Simulation summary

HSE run on orthorhombic La3NbO7 in Cmcm finished: calculated Eg (direct) = 4.612 eV
GGA-PBEsol run on orthorhombic HgGeS in Pmn2_1 finished: compression modulus = 22 GPa